Calculated properties

Si₃C in Imm2, (001)-plane biaxial strain: -4.5%, cell clamped out of plane
functional: DFT-r2SCAN
mean nearest-neighbour distance: 1.935 Å
smallest first-neighbour distance of silicon: 1.940 Å
maximum first-shell Si–neighbour separation r_max: 2.252 Å

Sc₂Au₄ZnGa intermetallic in P4/mmm, using the Sc₂Rh₄ZnGa cell parameters
functional: MS0
N(E) within ~0.2 eV of EF: 0.384 states/eV per atom